First-principles data

sphalerite-type ZnO with La occupying 12.5% of the cation sublattice and compensating vacancies occupying 6.25% of it, stress-free, one quasi-random Zn39La6O48 cell by HSE06 on r2SCAN+rVV10 geometries (remark: this method missed its lab check) => calculated E_g (counting any defect levels) 2.93 eV
wurtzite AlN with Zn on 16.7% of the cation sites and Hf on 16.7% of the cation sites, (0001) film at -1% biaxial strain, one quasi-random Al32Zn8Hf8N48 cell, lowest unconstrained path found for polarization reversal in 48 formula units by HSE06 on r2SCAN+rVV10 geometries => calculated E_g (at the transition state) 3.07 eV
vacancy-compensated Gd-doped HfO2 in the antipolar Pbca structure, 12.5% Gd on cation sites, 3.12% V_O on O sites, clamped to the polar phase's (001) plane at +2% biaxial strain, in its own lowest orientation, one quasi-random Hf28Gd4O62 cell by HSE06 on r2SCAN+rVV10 geometries (remark: not checked against measurements; 4f levels left out) => calculated E_g (counting any defect levels) 5.48 eV
polar orthorhombic (Pca21) Hf0.25Zr0.75O2 with Gd on 6.25% of the cation sites and compensating vacancies on 1.56% of the O sites, stress-free, one quasi-random Zr23Hf7Gd2O63 cell, uniform polarization reversal with oxygen crossing the cation planes, through Pbcm by HSE06 on r2SCAN+rVV10 geometries (remark: 4f levels left out) => calculated E_g (at the transition state) 4.85 eV
a bilayer of GaSe-type In2SeTe (Se-In-In-Te from the bottom) in AbbA CbbC stacking, sites lettered from the bottom, anions in capitals by rev-vdW-DF2 with spin-orbit coupling (remark: not checked against measurements) => calculated E_g 0.51 eV
layered hexagonal (held flat) ZnO with Na on 16.7% of the cation sites and In on 16.7% of the cation sites, stress-free, one quasi-random Zn32Na8In8O48 cell by HSE06 on r2SCAN+rVV10 geometries (remark: this method missed its lab check) => calculated E_g (counting any defect levels) 1.73 eV
polar orthorhombic (Pca21) HfO2 with La on 6.25% of the cation sites and compensating vacancies on 1.56% of the O sites, (001) film at 0% biaxial strain, one quasi-random Hf30La2O63 cell, uniform polarization reversal with the polar and spacer layers swapping roles by HSE06 on r2SCAN+rVV10 geometries => calculated E_g (at the transition state) 4.84 eV
rutile TiO2 with 4 Ti replaced by Mg and 8 by Sb in a supercell of 12 formula units, lowest arrangement found, stress-free, space group P42/mnm by HSE06 on r2SCAN+rVV10 geometries (remark: not checked against measurements) => calculated E_g 3.25 eV